DFT results

Task: estimate the HSE06@PBE result for the (110) surface of zinc-blende AlAs (F-43m) (14.1 Å film).
Answer: electron affinity 4.28 eV
As measured, AlAs (F-43m) has an electron affinity of 3.5 eV (approximate value).

Task: estimate the PBE result for Zr_Hf^0 in a sheet of Hf2ZrS4Te2 (simulation box of 36 atoms).
Answer: electron affinity 4.97 eV

Q: What does PBE+U give for the (010) face of ordered Hf0.5Ti0.5O2 (#18) (10.1 Å thick film)?
A: The electron affinity is 3.42 eV.

Task: estimate the HSE03 result for a freestanding sheet of GeSb2Se4 (#160) (1L nanosheet) (remark: doubtful: the step to a band edge, which was taken from another method's bands, may not hold here).
Answer: electron affinity 5.53 eV

Task: estimate the PBE result for the (110) surface of MgO (Fm-3m) (18.0 Å film).
Answer: electron affinity 2.53 eV
In the lab, MgO (rocksalt, Fm-3m) shows an electron affinity of 0.85 eV (300 K).

Q: What does PBEsol give for the (110) surface of Al2PAs (Pmn21) (13.6 Å film)?
A: The electron affinity is 4.00 eV.

Q: What does PBEsol give for the (100) face of rutile (TiO2) (6.9 Å thick film)?
A: The electron affinity is 5.69 eV.
When TiO2 (rutile, P42/mnm) is measured, the electron affinity is 4 eV.

Task: estimate the PBE result for the (100) face of monoclinic AlGaO3 (17.7 Å thick film).
Answer: electron affinity 3.76 eV

Task: estimate the r2SCAN+D3(BJ) result for the (11-20) surface of SnSi2 (P3m1) (4.1 Å film, hydrogen-capped).
Answer: electron affinity 2.90 eV

Task: estimate the PBEsol result for a thin (100)-oriented layer of ZrO2 (~8 Å thick).
Answer: electron affinity 3.74 eV

Q: What does LDA give for a sheet of 4H-SnS2 (P63mc) (1 layer)?
A: The electron affinity is 5.51 eV.
When SnS2 (P-3m1) is measured, the electron affinity is 4.16 eV (single crystal, 300 K, slight surface contamination, possible band bending, XPS and IPES).

Q: What does LDA give for the (010) surface of IrSbTe (Pca21) (12.8 Å film)?
A: The electron affinity is 4.82 eV.

Q: What does PBE+D3 give for Si substituting for Ge (site 3 of 3) in a sheet of GeP (1 in 18)?
A: The electron affinity is 4.18 eV.

Task: estimate the HSE06@PBE result for a freestanding sheet of ZrSSe (#156) (2 layers thick) (remark: doubtful).
Answer: electron affinity 4.76 eV

Task: estimate the r²SCAN result for the (11-20) face of ordered AlAs0.25Sb0.75 (#160) (4.3 Å thick film).
Answer: electron affinity 3.65 eV

Task: estimate the PBEsol result for the (100) face of ferroelectric NaNO2 (8.9 Å thick film).
Answer: electron affinity 3.25 eV